We ran LAK on r²SCAN geometries on an O atom (bonded to 1 In, 1 Ga and 1 Zn; 3.32 Å from the defect) at an O vacancy (charge 0; the missing O was bonded to 1 In and 3 Zn; nearest metals Zn at 1.7 Å, Zn at 1.9 Å, In at 2.0 Å, Zn at 2.5 Å and Ga at 3.5 Å) in amorphous-phase InGaZnO4 (remark: such values missed their lab check; a learned potential made the glass; it may ionize in a larger cell) and found that its quadrupole coupling C_Q of ¹⁷O is 4.06 MHz.

When an O atom (bonded to 1 In, 1 Ga and 1 Zn; 3.64 Å from the defect) at interstitial H (charge -1; as H on metal; nearest metals Zn at 1.7 Å, Zn at 1.7 Å, Ga at 2.8 Å, Ga at 3.0 Å and Ga at 3.4 Å) in a-In–Ga–Zn–O with cation ratio In:Ga:Zn = 1:3:2 is calculated with r2SCAN (remark: such values missed their lab check; a learned potential made the glass; usually not the lowest form at this charge), the quadrupole coupling C_Q of ¹⁷O is 4.52 MHz and the field-gradient asymmetry η is 0.12.